{"compound": "TaNb2CN2", "space_group": "Immm", "system": "(001) face, 4.7 Å thick layer", "method": "DFT (PBE)", "electron work function [eV]": 3.53}
{"compound": "CrO2", "system": "(001) surface slab, thickness ≈ 7 Å", "method": "WC", "electron work function [eV]": 5.90}
{"compound": "HfSn3S4Se2Te2", "system": "freestanding sheet", "method": "DFT (PBEsol)", "remark": "doubtful", "electron work function [eV]": 5.26}
{"compound": "PbSnSe2", "space_group": "R-3m", "system": "(11-20) face, 6.4 Å thick layer", "method": "revTPSS", "electron work function [eV]": 4.09}